With r²SCAN, we obtain for a (010)-oriented surface of RbK2LiGe2Si2 (Pnma, orthorhombic) an E_surf of 0.36 J/m^2.
With r2SCAN+rVV10, we obtain for GeC (C2/m) a mass per unit volume of 4.17 g/cc, an energy relative to the most stable decomposition products of 84 meV atom⁻¹, an E_coh of 5.80 eV/atom and a total density of states (TDOS) at EF of 0.02 per eV per atom.
Calculations on Ni3NbO6 (P-3m1) with r2SCAN+U yield a mass per unit volume of 5.55 g/cc, an energy relative to the most stable decomposition products of 318 meV atom⁻¹ and a total density of states (TDOS) at EF of 0.16 per eV per atom.
Calculations on CuTi2SbO6 (P-3, trigonal) with r2SCAN+rVV10 yield a mass per unit volume of 4.92 g/cc and an E_coh of 5.78 eV/atom.
Calculations on a (11-1)-oriented surface of Bi2Te2O7 (C2/m, monoclinic) with r²SCAN yield an E_surf of 0.15 J/m^2.
With r2SCAN+rVV10, we obtain for AuGeSe3 (P4/nmm, tetragonal) a net magnetization of 0.00 μ_B/atom.
With r2SCAN+rVV10, we obtain for IrP2O5 (P321, trigonal) a V/N of 13.3 Å³ per atom.
With r²SCAN, we obtain for Zn3InAlN4 (Pbca) a calculated bandgap of 0.40 eV.
Calculations on In2MoO5 (P21/c) with r2SCAN+U yield a calculated bandgap of 0.99 eV.
With r²SCAN, we obtain for Be4As2Te (P4_2/nmc, tetragonal) a mass per unit volume of 4.38 g/cc, an energy relative to the most stable decomposition products of 31 meV atom⁻¹ and an E_coh of 3.55 eV/atom.
Calculations on K2ReCl2F4 (P2_1, monoclinic) with r²SCAN yield a calculated direct band gap of 2.32 eV.
With r2SCAN+U, we obtain for Cu2FeF6 (P1) a V/N of 11.6 Å³ per atom.
Calculations on BaCo2O4 (I4_1/a, tetragonal) with r²SCAN yield a formation enthalpy of -1.73 eV/atom.
Calculations on Mg3O2 (Immm, orthorhombic) with r²SCAN yield a mass per unit volume of 2.99 g/cc, an energy relative to the most stable decomposition products of 254 meV atom⁻¹ and an E_coh of 4.29 eV/atom.
Calculations on Ag2CdGeTe4 (I-42m, tetragonal) (start: HSE06) with G0W0@HSE06 with spin-orbit coupling yield an energy margin of the class assignment at the G0W0 level of 0.59 eV and a signed inversion gap at the G0W0 level (negative when bands are inverted) of 0.59 eV.
With r2SCAN+U, we obtain for Ni2TiSiO6 (Pm) (remark: the magnetic order is undecided) a magnetic polarization J of 0.11 T.
Calculations on W7Al (P4/mmm, tetragonal) with r²SCAN yield a formation enthalpy of 0.06 eV/atom.
Calculations on MgScZrN3 (R3m, rhombohedral) with r²SCAN yield a bulk modulus of 187 GPa.
With r²SCAN, we obtain for Mg3NbO5 (P1, triclinic) a V/N of 10.4 Å³ per atom.
Calculations on V4CrRh (P-4m2, tetragonal) with r²SCAN yield a mass per unit volume of 7.52 g/cc, an energy relative to the most stable decomposition products of 71 meV atom⁻¹, an E_coh of 4.79 eV/atom and a total density of states (TDOS) at EF of 0.72 per eV per atom.
With r²SCAN, we obtain for Zr2TiN4 (R-3m, rhombohedral) a mass per unit volume of 5.84 g/cc, an energy relative to the most stable decomposition products of 228 meV atom⁻¹ and an E_coh of 6.58 eV/atom.
With r²SCAN, we obtain for BaMg2Fe2Cu2P4 (I4mm, tetragonal) a V/N of 16.8 Å³ per atom.
With r2SCAN+rVV10, we obtain for ScZrF7 (Imm2, orthorhombic) a net magnetization of 0.00 μ_B/atom.
With r2SCAN+U+rVV10, we obtain for NiFe2Cl6 (Pnnm, orthorhombic) a formation enthalpy of -1.13 eV/atom.